Simulation summary

## amorphous InGaZnO4 of low density (4.75 g/cm³), Zn atom (bonded to 4 O; 3.88 Å from the defect) at an O vacancy holding two H (charge 0; as two H on metals; the missing O was bonded to 1 Ga and 2 Zn; nearest metals Ga at 1.8 Å, Zn at 2.0 Å, Zn at 2.8 Å, In at 2.9 Å and Ga at 3.7 Å)
HSE06 on r²SCAN geometries results
remark: such values missed their lab check; a learned potential made the glass
⁶⁷Zn NMR quadrupolar coupling parameter C_Q: -19.4 MHz